Simulation summary

At the PBEsol level, Mn3Ni5 (space group Cmmm) (+2% uniaxial deformation along [010]) shows a net spin moment of 1.64 μ_B/atom.

According to r2SCAN, Co4Ni3Ga (space group I4/mmm) (+1% (001) biaxial strain, out-of-plane dimension fixed) has a net spin moment of 1.10 μ_B/atom.

At the r2SCAN level, Ni3Au4 (space group I4/mmm) (AFM stacking of FM (110) layers) shows a net spin moment of 0.00 μ_B/atom.

According to HSE06, LaNiO2 (space group P4/mmm) (+0.8% uniaxial strain along [001]) has a net spin moment of 0.24 μ_B/atom.

At the r2SCAN level, Mg2VO3 (space group Immm) shows a net spin moment of 0.00 μ_B/atom.

According to r2SCAN+SOC, Fe6Ga2N (space group Fm-3m) has a net spin moment of 1.65 μ_B/atom.

At the TPSS level, CrIr3 (space group Pm-3m) (+0.75% uniaxial strain along [111]) shows a net spin moment of 0.30 μ_B/atom.

At the r2SCAN level, Ru5Rh3 (space group Im-3m) (same cell size and shape as Ru5Co3) (remark: doubtful) shows a net spin moment of 0.85 μ_B/atom.

According to HSE06, NpN (space group P63mc) has a net spin moment of 2.00 μ_B/atom. In experiments on NpN (NaCl type, Fm-3m), the saturation moment per atom is 0.7 μB (extrapolated to 0 K).

At the WC level, FeSnAl (space group I4mm) shows a net spin moment of 0.33 μ_B/atom.

At the PBEsol+SOC level, PtNi15 (space group P-6m2) shows a net spin moment of 0.58 μ_B/atom.

At the r2SCAN level, VFeIrNi (space group Pmmm) ((001) plane strained biaxially by +1%) (remark: doubtful) shows a net spin moment of 0.44 μ_B/atom.

At the LDA level, D03 Mn3Si ((001) plane strained biaxially by +1%) shows a net spin moment of 0.36 μ_B/atom.

According to PBEsol, Mn2B3 (space group Cmcm) (ferromagnetically ordered) has a net spin moment of 0.61 μ_B/atom.

According to r2SCAN, CrSn2O6 (space group P42/mnm) (-2.4% uniaxial strain along [110], other dimensions held) has a net spin moment of 0.22 μ_B/atom.

At the PBEsol level, Mn2Fe3Al4 (space group P-3m1) (at 4 GPa) shows a net spin moment of 0.68 μ_B/atom.

At the LDA level, CaAu3Ni2 (space group P6/mmm) (same cell size and shape as BaAu3Ni2) shows a net spin moment of 0.00 μ_B/atom.

At the MVS level, MnNiGe (space group P63/mmc) (↑↓↑↓ spin order) shows a net spin moment of 0.00 μ_B/atom.

According to HSE06, Ni4Cu3 (space group I4/mmm) ((001) plane strained biaxially by +1.5%) has a net spin moment of 0.41 μ_B/atom.

At the HSE06 level, UIrSb (space group F-43m) shows a net spin moment of 0.67 μ_B/atom.

At the HSE06 level, CuZrF6 (space group P-1) shows a net spin moment of 0.12 μ_B/atom.

According to PBEsol, Fe2CoCuB4 (space group Imm2) (-0.8% uniaxial deformation along [100]) has a net spin moment of 0.18 μ_B/atom.

According to SOGGA, Co4PdSi5 (space group P4/m) has a net spin moment of 0.10 μ_B/atom.

According to PBEsol, Mn3Ga (space group P63/mmc) (P = 2 GPa) (remark: not the ground state) has a net spin moment of 0.76 μ_B/atom. When Mn3Ga (D022, I4/mmm) at ambient pressure is measured, the saturation moment per atom is 0.26 μB.